Crystal  Functional  Remark  Result
monolayer WSi2N4 on 1T-TaS2  r2SCAN+rVV10  -  unrelaxed separation energy per unit area 0.314 J m⁻²; interfacial spacing 3.25 Å; work function Φ of the contact 5.19 eV; change in vacuum level upon adsorption of the 2D material -0.162 eV
PdCu3 (100) (Pm-3m)/MgCN2 (01-12) (R-3m) junction  r2SCAN+rVV10  this method failed a lab check: work of separation  work of separation (WoS) 0.792 J m⁻²
Fm-3m PbS(110) on Ia-3d Y3Al5O12(110)  r2SCAN+rVV10 with HSE06 band edges  -  valence-band offset (film minus the substrate) 3.07 eV; conduction-band offset (film minus the substrate) -2.73 eV
Ag(111) on V-ended V2AlC(0001) (211 MAX structure)  r2SCAN+rVV10  -  interfacial cleavage energy 3.17 J m⁻²; adhesion energy Wad (capped at twice the metal's surface energy) 2.48 J m⁻²; contact angle 0 deg; interfacial separation 2.41 Å